Simulation summary

| Crystal | Symmetry | System | Functional | Magnetic-ion PDOS normalized to the total DOS at the poorer DMFT gap edge (0 when the gap is absent or determined by a wide band) [%] |
|---|---|---|---|---|
| orthorhombic RuCoP | Pnma, no. 62 | double counting: fixed, kelvin: 600 | PBEsol+DMFT at 600 K with a fixed double counting | 0.0 |
| orthorhombic Cu₂BiNaO₄ | Fmm2, no. 42 | double counting: following, kelvin: 600 | PBEsol+DMFT at 600 K | 61 |